ordered CdSiSb₀.₅As₁.₅ (space group C2)
functional: perturbation theory (r2SCAN)
electronic permittivity, as AMSET was given it: 12.5

Hg₂BeTe₃ (space group Cc)
functional: perturbation theory (r2SCAN)
electronic permittivity, as AMSET was given it: 10.8

olivine-type Mg₂SiS₄
functional: perturbation theory (r2SCAN)
electronic permittivity, as AMSET was given it: 4.6

ordered In₀.₅Al₀.₅Sb (space group I4̄2d)
functional: perturbation theory (r2SCAN)
electronic permittivity, as AMSET was given it: 12.0

kesterite CZSiS (space group I4̄)
functional: perturbation theory (r2SCAN)
electronic permittivity, as AMSET was given it: 6.8

Ba2InO3F (space group P4/nmm)
functional: perturbation theory (r2SCAN)
electronic permittivity, as AMSET was given it: 3.6

In₄Sb₂Se₉ (space group P3̄c1)
functional: perturbation theory (r2SCAN)
electronic permittivity, as AMSET was given it: 13.7

BiIn₃S₆ (space group P2₁/m)
functional: perturbation theory (r2SCAN)
electronic permittivity, as AMSET was given it: 8.4